Simulation summary

We ran PBEsol on monoclinic Ag2In2Zr2TeSe5 (Pm, #6) and found that its Hill shear modulus is 18.48 GPa, its polycrystalline Young's modulus (Hill) is 47.07 GPa, its highest Γ-point phonon frequency of the simulation cell is 222.8 cm^-1, its alloy formation enthalpy from the P21/m parent compounds AgInZrTe3 and AgInZrSe3 is 22.05 meV atom⁻¹, its Poisson's ratio (Voigt–Reuss–Hill average) is 0.273 and its polycrystalline longitudinal sound velocity is 3.047 km/s.
We ran r²SCAN0 on monoclinic Pb3Sn3Se2Te4 (C2/m, #12) (+1.5% biaxial strain in the (010) plane) and found that its theoretical smallest direct gap is 1.181 eV.
We ran r²SCAN+rVV10 on tetragonal beryllium zinc sulfide (BeZn4S5) (I-4m2, #119) and found that its ΔHf is -1.1 eV per atom.
When orthorhombic magnesium cadmium hafnium oxide (MgCdHf2O6) (Amm2, #38) is calculated with r²SCAN, the average bond length from Mg to its 8 closest atoms is 2.372 Å.
We ran HSE06 on tetragonal intermetallic Nb2RuNi (P4/mmm, #123) (on the lattice of W2RuNi) and found that its total magnetic moment per atom is 0.0 μB per atom.
We ran r²SCAN on tetragonal intermetallic BaCdIn3 (I-4m2, #119) and found that its incompressibility is 41 GPa.
We ran TASK on CsTiO6Br (P312) (on the lattice of CsTiO6I) and found that its theoretical smallest direct gap is 1.731 eV.
When orthorhombic lead zinc oxide (PbZnO2) (Pnma, #62) (at 8 GPa) is calculated with r²SCAN, the volume per atom is 14 Å³ per atom.
When Al4P3As (R3m) (-0.5% biaxial strain in the (0001) plane) is calculated with PET-OMat-S (machine-learned potential), the strain energy is 0.590 meV atom⁻¹ and the mean in-plane stress (negative in compression) is -0.888 GPa.
When tetragonal barium lutetium telluride (BaLuTe2) (P4/mmm, #123) is calculated with r²SCAN, the ΔHf is -1.4 eV per atom.
When In2Ti2O7 (C2/m) (-3% biaxial strain in the (001) plane) is calculated with MACE-MPA-0 (machine-learned potential) (remark: without LO-TO splitting), the highest Γ-point phonon frequency is 853 cm^-1.
We ran LDA on hexagonal titanium indium silicide (Ti6InSi) (P-6m2, #187) and found that its near-Fermi-level density of states (DOS, window half-width ≈ 0.2 eV) is 0.831 states/eV per atom.
We ran r²SCAN on rhombohedral strontium magnesium bromide (SrMgBr2) (R-3m, #166) and found that its theoretical band gap Eg is 0.7 eV.
When tetragonal Fr2MoOI5 (I4mm, #107) is calculated with PBEsol+U (remark: not the ground state), the maximum spin magnetic moment on a single atom is 1.008 μB.
We ran HSEsol on rhombohedral GeAs2Te4 (R-3m, #166) and found that its theoretical band gap Eg is 0.5 eV.
When orthorhombic ordered Mg0.4Cd0.6S (Imm2, #44) (+1% biaxial strain in the (100) plane) is calculated with LDA, the volume per atom is 24 Å³ per atom.
We ran PBEsol on monoclinic intermetallic HfV4 (C2/m, #12) and found that its average distance from the V site to its 14 nearest neighbors is 2.837 Å.
When rhombohedral In4GaP3Sb2 (R3m, #160) (+0.8% biaxial strain in the (11-20) plane) is calculated with r²SCAN, the volume per atom is 29 Å³ per atom.
We ran DD-RSH-CAM on c-Zr3N4 (I-43d) and found that its theoretical band gap Eg is 1.5 eV. As measured, it has a band gap of 1.6 eV (cubic Th3P4 type, direct; spectroscopy combined with theory, soft X-ray spectroscopy).
We ran PET-OMat-S (machine-learned potential) on orthorhombic intermetallic PtPdCoNi (Imma, #74) and found that its Hill shear modulus is 86.70 GPa, its polycrystalline Young's modulus (Hill) is 223.4 GPa, its highest Γ-point phonon frequency of the simulation cell is 250.5 cm^-1, its Poisson's ratio (Voigt–Reuss–Hill average) is 0.288, its polycrystalline longitudinal sound velocity is 4.719 km/s and its polycrystalline transverse sound velocity is 2.574 km/s.
When Ca2ScRuO6 (Fm-3m) is calculated with PBEsol (remark: not the ground state), the near-Fermi-level density of states (DOS, window half-width ≈ 0.2 eV) is 0.349 states/eV per atom, the near-EF spin polarization is 18.85 % and the maximum spin magnetic moment on a single atom is 1.178 μB.
We ran r²SCAN on tetragonal intermetallic PtLi2Cu4 (I4/mmm, #139) and found that its e-ph resistivity at 300 K (I ∥ ab) is 7.091 micro-ohm cm, its ρph(300 K) along c is 7.105 micro-ohm cm, its electron-phonon coupling constant λ is 0.219 and its mean free path of electrons at 300 K is 18.07 nm.
When orthorhombic zinc molybdenum nitride (Zn3MoN4) (Pmn21, #31) (-3% biaxial strain in the (001) plane, other dimensions held) is calculated with HSE06, the theoretical smallest direct gap is 3.587 eV.
When tetragonal cesium zinc fluoride (Cs2ZnF5) (P4/mmm, #123) (-2% biaxial strain in the (001) plane) is calculated with PBEsol (remark: without LO-TO splitting), the highest Γ-point phonon frequency is 466 cm^-1.